Simulation summary

We ran r²SCAN+rVV10 on MoCl5 adsorbed on H/Ge(100)-(2×1) at one H per dimer atom (supercell area of 1.28 nm²) (remark: an electron probably moves on adsorption) and found that its adsorption-induced dipole moment per cell, positive if its positive end points away from the surface is -0.79 e Å, its ΔZPE for adsorption is 0.01 eV and its ΔS_ads^harm at 250 °C, 1 bar is -172 J/(mol K).